1. chalcopyrite GaCuS<sub>2</sub>, (110) facet: r2SCAN+rVV10 depth of the conduction band minimum below the vacuum level in semilocal DFT 3.97 eV, depth of the valence band maximum below the vacuum level in semilocal DFT 5.38 eV
2. rhombohedral GaRh<sub>3</sub>Sm<sub>2</sub> (space group R-3m), (01-12) facet: DFT-r2SCAN (remark: on (01−12), next to Rh and Sm) dissociative chemisorption energy of CH<sub>4</sub> with fragments on neighbouring sites at the r²SCAN level -0.49 eV
3. tetragonal SnInLiO<sub>4</sub> (space group P4<sub>1</sub>22), (110) facet, against: water: r2SCAN+rVV10 depth of the valence band maximum below the vacuum level in semilocal DFT 6.44 eV, depth of the conduction band minimum below the vacuum level in semilocal DFT 4.22 eV
4. orthorhombic BeGeN<sub>2</sub> (space group Pna2<sub>1</sub>): r2SCAN+rVV10 mean atomic volume 9.2 Å³/atom
5. tetragonal Ru2Si3 (space group P-4c2): DFT-HSE06 calculated energy band gap 0.87 eV; vs experimental value: band gap 0.44 eV (tetragonal, high-temperature phase, above 1200 K, high-temperature resistivity)
6. SrSiP2 (space group C2/c): DFT-r2SCAN D<sub>calc</sub> 3.20 g cm⁻³, energy relative to competing phases -11 meV/atom, crystal binding energy relative to isolated atoms 4.15 eV per atom
7. Gd2SbO2 (space group I4/mmm): DFT-r2SCAN D<sub>calc</sub> 7.68 g cm⁻³, energy relative to competing phases -45 meV/atom, crystal binding energy relative to isolated atoms 6.15 eV per atom, DOS at the Fermi level 0.14 per eV per atom
8. hexagonal Hf<sub>5</sub>Ge<sub>3</sub>N (space group P6<sub>3</sub>/mcm), without spin polarization: DFT-r2SCAN D<sub>calc</sub> 12.44 g cm⁻³, crystal binding energy relative to isolated atoms 6.42 eV per atom, DOS at the Fermi level 0.322 per eV per atom
9. orthorhombic Sn<sub>2</sub>CaO<sub>3</sub> (space group Pnma): DFT-HSE06 calculated minimum direct band gap 2.18 eV
10. orthorhombic V<sub>2</sub>MgO<sub>5</sub> (space group Cmcm): DFT-HSE06 calculated energy band gap 3.82 eV
11. cubic Al<sub>2</sub>Mo<sub>3</sub>C (space group P4<sub>1</sub>32), (110) facet: r2SCAN+rVV10 E<sub>vac</sub> − E<sub>F</sub> 4.42 eV
12. hexagonal Hf<sub>3</sub>SiC<sub>2</sub> (space group P6<sub>3</sub>/mmc): DFT-r2SCAN calculated energy band gap 0.00 eV
13. Co23Rh24AgAs24 (space group Pm): DFT-r2SCAN D<sub>calc</sub> 10.12 g cm⁻³, energy relative to competing phases 136 meV/atom, crystal binding energy relative to isolated atoms 4.55 eV per atom, DOS at the Fermi level 0.52 per eV per atom
14. L12 Al<sub>3</sub>Y, (211) facet: DFT-r2SCAN surface energy σ 1.11 J/m^2
15. monoclinic Ag<sub>8</sub>TcGe<sub>7</sub>Si<sub>8</sub>P<sub>24</sub> (space group Cm): DFT-r2SCAN bulk modulus 88 GPa
16. Ge2As2Se5 (space group P-3m1): DFT-r2SCAN D<sub>calc</sub> 5.48 g cm⁻³, energy relative to competing phases 132 meV/atom, crystal binding energy relative to isolated atoms 3.01 eV per atom
17. triclinic Sn<sub>15</sub>CH<sub>64</sub> (space group P1), (010) facet: r2SCAN+rVV10 surface energy σ 0.08 J/m^2
18. Cs2HfW3O12 (space group R-3m): DFT-r2SCAN mean atomic volume 15.7 Å³/atom
19. rhombohedral SbAsTeSe<sub>2</sub> (space group R3m): DFT-HSE06 calculated energy band gap 0.53 eV
20. tetragonal GaMg<sub>2</sub>AgS<sub>4</sub> (space group I-42m): DFT-HSE06 ΔH<sub>f</sub> -1.11 eV per atom
21. orthorhombic SnMgCe (space group Pnma): DFT-PBEsol modulus of rigidity (G) 27 GPa, modulus of elasticity 70 GPa
22. GaSi (space group F-43m): DFT-r2SCAN D<sub>calc</sub> 3.70 g cm⁻³, crystal binding energy relative to isolated atoms 3.43 eV per atom, DOS at the Fermi level 0.556 per eV per atom
23. tetragonal SnMgCu<sub>2</sub>Se<sub>4</sub> (space group I-4): an optimally tuned hybrid (PBE-based) tuned short-range exact-exchange mixing parameter 24.6 %, position variance ⟨r²⟩ − ⟨r⟩² of the tuning Wannier function 4.75 Å²
24. Ni5GeO4(BO3)2 (space group Pnma), (010) surface: r2SCAN+U surface energy σ 1.33 J/m^2
25. orthorhombic SnCd<sub>2</sub>Rh<sub>3</sub> (space group Cmmm), (151) facet: DFT-r2SCAN surface energy σ 1.54 J/m^2
26. Hf3Ni4Ge4 (space group Immm): DFT (LDA) magnetic moment 0.00 μ_B/atom
27. β-NaFeO2-type MgSiN<sub>2</sub>, (110) facet: r2SCAN+rVV10 surface energy σ 2.34 J/m^2
28. K3Au5In (space group Imma): DFT-r2SCAN bulk modulus 46 GPa
29. hexagonal BiPO<sub>4</sub> (space group P3<sub>1</sub>21), (11-20) facet: r2SCAN+rVV10 surface energy σ 0.79 J/m^2
30. Pt6InSn (space group Fm-3m): DFT-r2SCAN ΔH<sub>f</sub> -0.42 eV per atom
31. orthorhombic InSc<sub>3</sub>S (space group Pnma): r2SCAN+rVV10 mean atomic volume 21.5 Å³/atom
32. Zr4TaC5 (space group I4/mmm): DFT-r2SCAN E<sub>surf</sub> for the lowest-energy termination of the most easily formed face in the C-rich limit 1.70 J/m^2